compound & case & method & remark & result \\
\hline
reaction dmpd* + O* → CH3C(CH)CHC(CH2)CH3* + OH* on Ru(0001) & dmpd: 2,4-dimethylpentadienyl & harmonic transition-state theory on RPBE//rev-vdW-DF2 & - & log10 of the forward rate constant in s⁻¹ at 200 °C, per site at unit coverages -1.5; log10 of the forward rate constant in s⁻¹ at 300 °C, per site at unit coverages 1.1; log10 of the forward rate constant in s⁻¹ at 400 °C, per site at unit coverages 2.9; log10 of the reverse rate coefficient in s⁻¹ per surface site at 300 °C, for unit coverages of the reacting species 3.1 \\
elementary step MoO$_{2}$F$_{2}$* + * → MoOF$_{2}$* + O* on Mo(111) & - & harmonic transition-state theory on r2SCAN+rVV10//rev-vdW-DF2 & the same calculation in rev-vdW-DF2 missed its lab check on barriers & log10(k$_{1}$/s⁻¹), forward step, T = 200 °C 4.9; log10(k$_{1}$/s⁻¹), forward step, T = 300 °C 6.3; log10(k$_{1}$/s⁻¹), forward step, T = 400 °C 7.4; log10 of the reverse rate coefficient in s⁻¹ per surface site at 300 °C, for unit coverages of the reacting species 5.7; log₁₀ of the surface reaction probability per collision from the gas phase at 300 °C 0.0 \\